When InAl4Sb4P (Cm) is calculated with hybrid DFT (HSE06), the shear modulus (Hill average) is 33.15 GPa, the Young's modulus (Hill average) is 83.59 GPa, the highest zone-centre vibration of the computed cell is 397.3 cm⁻¹, the energy of mixing from InAl4Sb5 and InAl4P5 in the Cm structure is 28.18 meV/atom, the Poisson's ratio (Hill average) is 0.261 and the Vickers hardness (empirical estimate) is 5.005 GPa.

We ran PET-OMat-S (machine-learned potential) on cubic V3CrRu4 (No. 229) and found that its shear modulus (Hill average) is 77.44 GPa, its Young's modulus (Hill average) is 206.9 GPa, its highest zone-centre vibration of the computed cell is 254.5 cm⁻¹, its Poisson's ratio (Hill average) is 0.336, its longitudinal speed of sound in a polycrystal is 5.790 km/s and its transverse speed of sound in a polycrystal is 2.880 km/s.

When monoclinic Sc2GaN3 (No. 10) is calculated with DFT (PBEsol), the shear modulus (Hill average) is 139.3 GPa, the Young's modulus (Hill average) is 342.3 GPa, the Poisson's ratio (Hill average) is 0.229, the longitudinal speed of sound in a polycrystal is 8.713 km/s and the transverse speed of sound in a polycrystal is 5.168 km/s.

We ran Stillinger-Weber (force field) on Cd3ZnS3Se (R3m) and found that its shear modulus (Hill average) is 38.41 GPa, its Young's modulus (Hill average) is 96.24 GPa, its elastic constant C11 is 118.0 GPa, its elastic constant C12 is 40.58 GPa, its elastic constant C13 is 35.59 GPa and its elastic constant C33 is 124.1 GPa.

We ran SevenNet-l3i5 (machine-learned potential) on tetragonal NbRuRhAl (No. 119) and found that its shear modulus (Hill average) is 49.29 GPa, its Young's modulus (Hill average) is 137.8 GPa, its elastic constant C11 is 300.7 GPa, its elastic constant C12 is 147.0 GPa, its elastic constant C13 is 218.2 GPa and its elastic constant C33 is 254.1 GPa.

We ran PET-OMat-S (machine-learned potential) on monoclinic Li2HgSnTeSe3 (No. 8) and found that its shear modulus (Hill average) is 12.66 GPa, its Young's modulus (Hill average) is 33.09 GPa, its Poisson's ratio (Hill average) is 0.307, its longitudinal speed of sound in a polycrystal is 2.994 km/s, its transverse speed of sound in a polycrystal is 1.581 km/s and its elastic Debye temperature is 172.1 K.

We ran DFT (PBEsol) on ZnGaAlSO3 (P1) and found that its shear modulus (Hill average) is 38.13 GPa, its Young's modulus (Hill average) is 99.93 GPa, its highest zone-centre vibration of the computed cell is 721.4 cm⁻¹, its energy of mixing from ZnGaAlS4 and ZnGaAlO4 in the I-4 structure is 19.24 meV/atom, its Poisson's ratio (Hill average) is 0.310 and its longitudinal speed of sound in a polycrystal is 5.835 km/s.

When monoclinic Sr3MgCo2O6 (No. 5) is calculated with MACE-MPA-0 (machine-learned potential) (remark: not the ground state), the shear modulus (Hill average) is 28.47 GPa, the Young's modulus (Hill average) is 76.29 GPa, the highest zone-centre vibration of the computed cell is 571.7 cm⁻¹, the energy of mixing from SrMgO2 and SrCoO2 in the P3121 structure is 9.704 meV/atom, the Poisson's ratio (Hill average) is 0.340 and the longitudinal speed of sound in a polycrystal is 5.149 km/s.

When tetragonal CaGeTe2 (No. 123) is calculated with PET-MAD-S 1.6 (machine-learned potential), the shear modulus (Hill average) is 29.28 GPa, the Young's modulus (Hill average) is 72.05 GPa, the elastic constant C11 is 83.16 GPa, the elastic constant C12 is 41.50 GPa, the elastic constant C13 is 7.41 GPa and the elastic constant C33 is 122.2 GPa.

When BaSrN6Cl2 (Pm) is calculated with N12, the shear modulus (Hill average) is 19.64 GPa, the Young's modulus (Hill average) is 50.26 GPa, the highest zone-centre vibration of the computed cell is 2323 cm⁻¹, the energy of mixing from BaN3Cl and SrN3Cl in the P21/m structure is 5.740 meV/atom, the Poisson's ratio (Hill average) is 0.279 and the longitudinal speed of sound in a polycrystal is 4.277 km/s.

When open-framework Si (Si24) (Cmcm) is calculated with DFT (r2SCAN), the shear modulus (Hill average) is 52.77 GPa, the Young's modulus (Hill average) is 131.1 GPa, the Poisson's ratio (Hill average) is 0.242, the Vickers hardness (empirical estimate) is 7.969 GPa and the longitudinal speed of sound in a polycrystal is 8.489 km/s. Experiment gives Si (Fd-3m) a shear modulus of 66.2 GPa, a Young's modulus of 160 GPa (298 K), a microindentation hardness of 1150 kgf/mm² and a longitudinal speed of sound of 8430 m/s. Experiment gives Si (phase not stated) a Poisson's ratio of 0.22 (isotropic average).

When tetragonal CuGa3P2S2 (No. 115) is calculated with MACE-MPA-0 (machine-learned potential), the shear modulus (Hill average) is 33.06 GPa, the Young's modulus (Hill average) is 86.23 GPa, the elastic constant C11 is 134.2 GPa, the elastic constant C12 is 33.88 GPa, the elastic constant C13 is 58.28 GPa and the elastic constant C33 is 93.38 GPa.